Simulation summary

[SevenNet-0+D3(BJ) (machine-learned potential)] HfO4Rb4 (space group I-42m): formation energy per atom = -2.0 eV/atom
[LAK] Ga3PAs2 (space group I-4m2): formation energy per atom = -0.5 eV/atom
[PET-OMat-S (machine-learned potential)] CoCN2 (space group P63/mmc): formation energy per atom = 0.2 eV/atom
[LDA] Bi3S4 (space group R-3m): formation energy per atom = -0.3 eV/atom
[revTPSS] Cs2Se5 (space group C2/m): formation energy per atom = -0.7 eV/atom
[LDA] CaO3Pt (space group P63/mmc) (remark: doubtful: it includes the strain energy of another functional's geometry): formation energy per atom = -1.7 eV/atom
[SevenNet-l3i5 (machine-learned potential)] BBe2F2KO3 (space group R32): formation energy per atom = -2.9 eV/atom
[SCAN] Al3Rh4Sc (space group Pmmm) (remark: doubtful: it includes the strain energy of another functional's geometry): formation energy per atom = -1.2 eV/atom
[HSE06] CoNi2Ge (space group P4/mmm) (remark: doubtful: it includes the strain energy of another functional's geometry): formation energy per atom = -0.2 eV/atom
[PBEsol] MoP2 (space group C2/m): formation energy per atom = -0.6 eV/atom
[WC] Ag2MgS2SeSiTe (space group Cc) (remark: doubtful: it includes the strain energy of another functional's geometry): formation energy per atom = -0.3 eV/atom
[AM05] AlC2Mo3 MAX phase (remark: doubtful: it includes the strain energy of another functional's geometry): formation energy per atom = -0.1 eV/atom
[PBEsol] HfIrGa5 (space group P4/mmm): formation energy per atom = -0.4 eV/atom
[LAK] CrCd3 (space group Pm-3m) (remark: not the ground state): formation energy per atom = 0.2 eV/atom
[LDA] AsIn4NP2 (space group Pm) (remark: doubtful: it includes the strain energy of another functional's geometry): formation energy per atom = -0.1 eV/atom
[OFR2] Al2MoTi3 (space group Cmmm) (remark: doubtful: it includes the strain energy of another functional's geometry): formation energy per atom = -0.4 eV/atom
[rVV10] C2H6IN (space group Pbca): formation energy per atom = -0.1 eV/atom
[r2SCAN] BeSe2Te4Zn5 (space group P3m1): formation energy per atom = -0.6 eV/atom
[optB86b-vdW] Cu4Mg3PdZn (space group Fmm2) (remark: doubtful: it includes the strain energy of another functional's geometry): formation energy per atom = -0.2 eV/atom
[PBEsol] FeGa5La (space group P4/mmm) (remark: not the ground state; doubtful): formation energy per atom = -0.4 eV/atom
[PET-OMat-S (machine-learned potential)] Al2MnV (space group P4/mmm): formation energy per atom = -0.3 eV/atom
[SevenNet-0 (machine-learned potential)] Rb2NaMnH6 (space group P-3m1): formation energy per atom = -0.2 eV/atom
[r2SCAN] Ag6AlCu3In2 (space group C2/m): formation energy per atom = 0.0 eV/atom
[MACE-MPA-0 (machine-learned potential)] V2CrB6 (space group P6/mmm): formation energy per atom = -0.6 eV/atom
[rMS-RPBEl] YC2 (space group C2/c) (remark: doubtful: it includes the strain energy of another functional's geometry): formation energy per atom = -0.3 eV/atom; vs lab value: YC2 (I4/mmm): formation enthalpy -26 kcal/mol (298.15 K)
[revTPSS] Mo2NbW (space group Fm-3m): formation energy per atom = -0.1 eV/atom
[PET-OMat-S (machine-learned potential)] GaHS (space group P1) (remark: doubtful: it includes the strain energy of another functional's geometry): formation energy per atom = -0.4 eV/atom
[OFR2] LiNi2 (space group Fd-3m): formation energy per atom = 0.0 eV/atom
[LDA] Hf3Si2Te2Zr (space group P3m1) (remark: doubtful: it includes the strain energy of another functional's geometry): formation energy per atom = -0.8 eV/atom
[PBEsol] PdY3Zn2 (space group P4/mmm): formation energy per atom = -0.5 eV/atom
[SevenNet-0 (machine-learned potential)] Ca2O6SbSc (space group Fm-3m): formation energy per atom = -2.6 eV/atom
[PBEsol] Bi2Cs3Na3 (space group P3m1): formation energy per atom = -0.4 eV/atom